Simulation summary

Compound; Space group; experiment; Functional; Result
CaGaGe; P63/mmc; -; r²SCAN; "volumetric mass density 4.56 g/cc; E_compound − E_competing phases -22 meV per atom; cohesion energy 3.55 eV/atom; DOS at E_F 0.23 per eV per atom"
HfRe2N; I4/mmm; -; r²SCAN; "volumetric mass density 17.39 g/cc; cohesion energy 7.31 eV/atom; DOS at E_F 0.499 per eV per atom"
lanthanum oxysulfate; C2/c; density 5.58 g/cm³ (X-ray density); r²SCAN; "volumetric mass density 5.44 g/cc; E_compound − E_competing phases -121 meV per atom; cohesion energy 6.05 eV/atom"
lead metastannate; R3c; PbSnO3 (phase not stated): density 8.1 g/cm³; GGA-PBE; "volumetric mass density 8.76 g/cc; E_compound − E_competing phases 74 meV per atom; cohesion energy 4.46 eV/atom"
Li2HgAl; P4/mmm; -; r²SCAN; "volumetric mass density 6.15 g/cc; E_compound − E_competing phases 107 meV per atom; cohesion energy 2.01 eV/atom; DOS at E_F 0.28 per eV per atom"
NaLi2PtH3; P4/mmm; -; GGA-PBEsol; "volumetric mass density 5.15 g/cc; DOS at E_F 0.08 per eV per atom"
PtRhO2; R-3m; -; GGA-PBEsol; "volumetric mass density 11.76 g/cc; DOS at E_F 0.10 per eV per atom"
RbKAu; Pnma; -; r²SCAN; "volumetric mass density 4.37 g/cc; cohesion energy 1.87 eV/atom; DOS at E_F 0.812 per eV per atom"
BaGeP2S6; P21; -; r2SCAN+rVV10; "volumetric mass density 3.15 g/cc; E_compound − E_competing phases 38 meV per atom; cohesion energy 4.00 eV/atom"
2H-WSeS; P63mc; -; r2SCAN+D4; "volumetric mass density 8.40 g/cc; E_compound − E_competing phases 7 meV per atom"
RbGaTe2; I4/mcm; -; r2SCAN+rVV10; "volumetric mass density 5.08 g/cc; E_compound − E_competing phases -72 meV per atom; cohesion energy 3.06 eV/atom"
langasite-type strontium gallium germanate; -; -; r²SCAN; "volumetric mass density 5.10 g/cc; E_compound − E_competing phases 0 meV per atom; cohesion energy 5.23 eV/atom"
GdCo4B4; P42/n; -; r²SCAN; "volumetric mass density 7.99 g/cc; E_compound − E_competing phases -20 meV per atom; cohesion energy 5.72 eV/atom; DOS at E_F 0.37 per eV per atom"
CsLuCdSe3; Cmcm; -; r²SCAN; "volumetric mass density 5.82 g/cc; E_compound − E_competing phases 8 meV per atom; cohesion energy 3.83 eV/atom"
ZrSi2-type titanium digermanide; -; TiGe2 (TiSi2 type, Fddd): density 6.69 g/cm³ (X-ray); r²SCAN; "volumetric mass density 6.65 g/cc; cohesion energy 4.55 eV/atom; DOS at E_F 0.261 per eV per atom"
KAsO2; Pbcm; -; r²SCAN; "volumetric mass density 3.37 g/cc; E_compound − E_competing phases -50 meV per atom; cohesion energy 4.02 eV/atom"
Cs2Ni3P3; P-6m2; -; r2SCAN+rVV10; "volumetric mass density 4.99 g/cc; cohesion energy 3.86 eV/atom; DOS at E_F 0.515 per eV per atom"
Th2AgSi3; P-6m2; -; GGA-PBEsol; "volumetric mass density 8.76 g/cc; DOS at E_F 0.36 per eV per atom"
inverse perovskite La3InO; -; -; r²SCAN; "volumetric mass density 6.91 g/cc; E_compound − E_competing phases -67 meV per atom; cohesion energy 5.00 eV/atom; DOS at E_F 0.53 per eV per atom"
RbLiO; Cmce; -; r²SCAN; "volumetric mass density 3.68 g/cc; cohesion energy 3.24 eV/atom"
zirconium pentatelluride; Cmcm; density 6.102 g/cm³ (X-ray lattice constants); r2SCAN+rVV10; "volumetric mass density 5.95 g/cc; E_compound − E_competing phases -19 meV per atom; cohesion energy 3.66 eV/atom; DOS at E_F 0.03 per eV per atom"
β-K2SO4-type Cs2SeO4; Pnma; density 4.4528 g/cm³ (293 K); r2SCAN+rVV10; "volumetric mass density 4.60 g/cc; E_compound − E_competing phases -184 meV per atom; cohesion energy 3.86 eV/atom"
Te3S; P3121; -; r²SCAN; "volumetric mass density 5.13 g/cc; E_compound − E_competing phases 29 meV per atom; cohesion energy 2.41 eV/atom"
CsBi2ClF6; R-3m; -; r2SCAN+rVV10; "volumetric mass density 5.92 g/cc; cohesion energy 3.77 eV/atom"
LuUC2; R-3m; -; r²SCAN; "volumetric mass density 11.81 g/cc; E_compound − E_competing phases -15 meV per atom; cohesion energy 6.74 eV/atom; DOS at E_F 0.32 per eV per atom"
SnBrCl; P3m1; -; r²SCAN; "volumetric mass density 3.85 g/cc; E_compound − E_competing phases 72 meV per atom; cohesion energy 2.89 eV/atom"
BaSrHf2O6; Cmcm; -; r²SCAN; "volumetric mass density 7.95 g/cc; E_compound − E_competing phases 14 meV per atom; cohesion energy 7.00 eV/atom"
Na2HgSnS4; I-4; -; r2SCAN+rVV10; "volumetric mass density 3.92 g/cc; E_compound − E_competing phases 63 meV per atom; cohesion energy 3.13 eV/atom"
diiron nitride; P-1; Fe2N (phase not stated): density 7.08 g/cm³ (X-ray density); r²SCAN; "volumetric mass density 6.81 g/cc; E_compound − E_competing phases 82 meV per atom; cohesion energy 4.73 eV/atom; DOS at E_F 0.47 per eV per atom"
RbK2PdF5; Pnma; -; r2SCAN+rVV10; "volumetric mass density 3.58 g/cc; E_compound − E_competing phases 23 meV per atom; cohesion energy 3.79 eV/atom"
LaFeN2; P4/mmm; -; r²SCAN; "volumetric mass density 6.94 g/cc; cohesion energy 5.45 eV/atom; DOS at E_F 0.165 per eV per atom"
SrPt3B2; P6/mmm; -; r²SCAN; "volumetric mass density 13.22 g/cc; DOS at E_F 0.28 per eV per atom"